First-principles data

tetragonal Ag$_{2}$BaGeS$_{4}$(100)/hexagonal CdS(10$\bar{1}$0)
functional: r²SCAN+rVV10
ideal work of separation (W$_{sep}$): 0.534 J/m²
shortest nearest-neighbour distance across the interface: 2.56 angstrom
interfacial dipole shift: -0.167 eV

Cu(111)–Nb$_{2}$O$_{5}$(110) interface
functional: r²SCAN+rVV10
remark: this method failed a lab check: a work of adhesion's change between two substrates
separation work: 0.960 J/m²
W$_{ad}$ (capped at 2γ_metal): 0.963 J/m²
wetting angle: 119 degrees

F-43m AlSb(110) on P21/m In6S7(100)
functional: r²SCAN+rVV10
ideal work of separation (W$_{sep}$): 0.840 J/m²
shortest nearest-neighbour distance across the interface: 2.25 angstrom
interfacial dipole shift: -0.531 eV

cubic PbS(100)/cubic BaSnO$_{3}$(100)
functional: r²SCAN+rVV10
ideal work of separation (W$_{sep}$): 1.67 J/m²
shortest nearest-neighbour distance across the interface: 2.55 angstrom
interfacial dipole shift: -0.131 eV

TiAl(101)–polar orthorhombic hafnia-type ZrO$_{2}$(100) interface
functional: r²SCAN+rVV10
remark: this method failed a lab check: a work of adhesion's change between two substrates
separation work: 2.15 J/m²
W$_{ad}$ (capped at 2γ_metal): 2.15 J/m²
wetting angle: 87.2 degrees

fcc Ag(111)/orthorhombic GeSe(100)
functional: r²SCAN+rVV10
remark: this method failed a lab check: work of separation
ideal work of separation (W$_{sep}$): 0.897 J/m²

hexagonal InN(10$\bar{1}$0)/cubic Si(110)
functional: r²SCAN+rVV10
ideal work of separation (W$_{sep}$): 2.47 J/m²
shortest nearest-neighbour distance across the interface: 1.78 angstrom
interfacial dipole shift: -0.753 eV

Fm-3m Au(110) on Ia-3 Lu2O3(110)
functional: r²SCAN+rVV10
remark: this method failed a lab check: work of separation
ideal work of separation (W$_{sep}$): 1.17 J/m²

tetragonal PrSF(001)/orthorhombic Rh$_{2}$S$_{3}$(100)
functional: r²SCAN+rVV10
ideal work of separation (W$_{sep}$): 0.422 J/m²
shortest nearest-neighbour distance across the interface: 2.60 angstrom
interfacial dipole shift: -0.0940 eV

trigonal Pr$_{2}$O$_{2}$Se(0001)/rhombohedral Al$_{2}$O$_{3}$(0001)
functional: r²SCAN+rVV10
ideal work of separation (W$_{sep}$): 1.78 J/m²
shortest nearest-neighbour distance across the interface: 1.80 angstrom
interfacial dipole shift: -0.773 eV

orthorhombic Rb$_{2}$S$_{5}$(001)/tetragonal CuInSe$_{2}$(110)
functional: r²SCAN+rVV10
ideal work of separation (W$_{sep}$): 0.320 J/m²
shortest nearest-neighbour distance across the interface: 2.63 angstrom
interfacial dipole shift: -1.09 eV

fluorite-type HgF$_{2}$(100)/cubic YN(100)
functional: r²SCAN+rVV10
ideal work of separation (W$_{sep}$): 2.15 J/m²
shortest nearest-neighbour distance across the interface: 2.15 angstrom
interfacial dipole shift: 3.34 eV

tetragonal ZrAl$_{3}$(001)/fcc Au(111), fit 3
functional: r²SCAN+rVV10
ideal work of separation (W$_{sep}$): 2.96 J/m²
shortest nearest-neighbour distance across the interface: 2.49 angstrom
work function of ZrAl$_{3}$ minus that of Au: -1.00 eV

tetragonal Co$_{2}$B(110)/fcc Au(110), fit 4
functional: r²SCAN+rVV10
ideal work of separation (W$_{sep}$): 3.25 J/m²
shortest nearest-neighbour distance across the interface: 2.52 angstrom
work function of Co$_{2}$B minus that of Au: -0.288 eV

tetragonal CuInSe$_{2}$(110)/tetragonal CuInS$_{2}$(110)
functional: r²SCAN+rVV10
ideal work of separation (W$_{sep}$): 1.22 J/m²
shortest nearest-neighbour distance across the interface: 2.23 angstrom
interfacial dipole shift: 0.00701 eV

Pm-3m LiTl(110) on Fm-3m Cu(110), fit 3
functional: r²SCAN+rVV10
ideal work of separation (W$_{sep}$): 2.04 J/m²
shortest nearest-neighbour distance across the interface: 2.64 angstrom
work function of LiTl minus that of Cu: -1.02 eV